Crystal; Symmetry; Functional; Result
trigonal Pb2TeBr2; P-3m1; r2SCAN shifted to the HSE06 gap + SOC; "real part of the refractive index at 589 nm with the electric field perpendicular to c 3.95; RI at 589 nm (along c) 3.62"
monoclinic Ca3YZr2N6; C2/m; r2SCAN meta-GGA; "real part of the dielectric function at 633 nm 8.9; ε″(633 nm) 3.7"
orthorhombic LaPd5In2; Immm; r2SCAN meta-GGA; "real part of the dielectric function at 633 nm 3.5; ε″(633 nm) 20"
rhombohedral LiPbP; R-3m; r2SCAN+rVV10; m_e* 0.41 m_0